Formula  Space group  Case  Functional  Result
CsSr2NaCl6  R3, No. 146  keeping the NaSr2TlCl6 lattice  GGA-PBEsol  lowest optical phonon at the zone centre (negative if imaginary) 39.78 cm⁻¹; mean electronic relative permittivity 2.679; long-wavelength refractive index (mean over directions) 1.637; birefringence (extraordinary less ordinary index) -0.008
CaSnO3  R-3  -1% uniaxial strain along [11-20]  MACE-MPA-0 (machine-learned potential)  lowest optical phonon at the zone centre (negative if imaginary) 142.8 cm⁻¹
SnZnCa  P6_3mc, No. 186  pressure: 1.5 GPa  PET-MAD-S 1.6 (machine-learned potential)  lowest optical phonon at the zone centre (negative if imaginary) 92.10 cm⁻¹
wurtzite BeS  P63mc  -1.5% biaxial strain in the (11-20) plane  r²SCAN  lowest optical phonon at the zone centre (negative if imaginary) 163.2 cm⁻¹
Sn2AlCuO6  R3, No. 146  -  GGA-PBEsol  lowest optical phonon at the zone centre (negative if imaginary) 88.67 cm⁻¹
GaAl3AsBi3  P3m1  -  MACE-MPA-0 (machine-learned potential)  lowest optical phonon at the zone centre (negative if imaginary) 31.16 cm⁻¹
HfTa2Si3C6  P3m1, No. 156  -  r²SCAN  lowest optical phonon at the zone centre (negative if imaginary) 37.67 cm⁻¹
PbCs2Cl4Br2  I4/mmm, No. 139  -  GGA-PBEsol  lowest optical phonon at the zone centre (negative if imaginary) 27.89 cm⁻¹
RuMo2Nb3  P4/mmm, No. 123  -  PET-OMAD-S (machine-learned potential)  lowest optical phonon at the zone centre (negative if imaginary) 85.73 cm⁻¹
SnS2  Fd-3m  -3.6% uniaxial strain along [001], other dimensions held  LDA  lowest optical phonon at the zone centre (negative if imaginary) 56.74 cm⁻¹
Hf3MgN  Pm-3m, No. 221  -  GGA-PBEsol  lowest optical phonon at the zone centre (negative if imaginary) 131.2 cm⁻¹
CrB-type vanadium monoboride  -  under biaxial strain of +2.4% in the (100) plane  GGA-PBEsol  lowest optical phonon at the zone centre (negative if imaginary) 277.9 cm⁻¹
Rb2LiYI6  Fm-3m  on the lattice of Cs2LiYI6  GGA-PBEsol  lowest optical phonon at the zone centre (negative if imaginary) -26.96 cm⁻¹
ScGaAl2N4  P-42m  -  PET-MAD-S 1.6+D3(BJ) (machine-learned potential)  lowest optical phonon at the zone centre (negative if imaginary) 219.3 cm⁻¹; mean lattice thermal conductivity at 300 K 84.11 W/(m K); lattice thermal conductivity across the c axis at 300 K 85.13 W/(m K); lattice thermal conductivity along the c axis at 300 K 82.07 W/(m K); mean lattice thermal conductivity at 300 K with a single isotope of each element 86.51 W/(m K)
AlAgIrNb  F-43m, No. 216  -  LDA  lowest optical phonon at the zone centre (negative if imaginary) 97.00 cm⁻¹
Mn3Nb2Sc  P4/mmm, No. 123  -  HSE  lowest optical phonon at the zone centre (negative if imaginary) 84.66 cm⁻¹